DFT results

When In2Si2O7 in C2/m (+1.2% uniaxial strain along [100]) is calculated with GLLB-SC, the calculated VBM–CBM gap is 5.43 eV.
When alpha-AlF3 in #167 is calculated with GW (G0W0 from PBE), the calculated direct gap E_g,dir is 12.16 eV. Experiment gives it a band gap of 11.0 eV (approximate value).
We ran PBEsol on Al6 Nb1 Ti1 in #12 (ε_biax = -3.6% in the (100) plane) and found that its V/N is 14.7 Å³ per atom.
When Ge1 Si2 in #12 (ε_biax = -1.5% in the (001) plane) is calculated with PBEsol, the E(ε) − E(0) is 6.558 meV atom⁻¹ and the average in-plane normal stress (+ tensile, − compressive) is -3.279 GPa.
When Li2 Nb1 O6 Ta1 in #5 ([001] axis strained uniaxially by +0.5%) is calculated with HSE06@PBE, the calculated VBM–CBM gap is 5.77 eV.
When NaAu2Ag2P4 in P-3m1 is calculated with PBEsol, the DOS within ~0.2 eV of E_F is 0.398 states/eV per atom.
When As1 Nb1 O5 in #129 ([110] axis strained uniaxially by +2%) is calculated with RPBE, the conduction-band effective mass is 0.47 m0.
We ran PET-OMAD-S (machine-learned potential) on Al1 Ga2 In3 Sb6 in #8 and found that its E_form is -0.08 eV atom⁻¹.